DFT results

Co_4 cluster on the clean Ti-terminated TiN(111) surface, unreacted with the surface
functional: RPBE
remark: the same calculation in r2SCAN+rVV10 missed its lab check; the slab's magnetism may be an artefact; its magnetic state differs between methods
energy of the heaped or upright form less the flat-lying form: 1.45 eV

amorphous InGaZnO4 of low density (4.75 g/cm³), Zn atom (bonded to 4 O; 3.54 Å from the defect) at an O vacancy (charge 0; the missing O was bonded to 1 In, 1 Ga and 1 Zn; nearest metals In at 1.5 Å, Zn at 1.7 Å, Ga at 2.7 Å, Zn at 2.9 Å and Zn at 3.5 Å)
functional: DFT-r2SCAN
remark: not checked against measurements; a learned potential made the glass; includes a lasting rearrangement of the glass; with the core hole its sign may differ
initial-state Zn 1s core-level binding energy shift relative to the Zn average in the defect-free film: 0.33 eV
Zn 1s BE shift (initial state only, same atom, defective minus pristine): -0.20 eV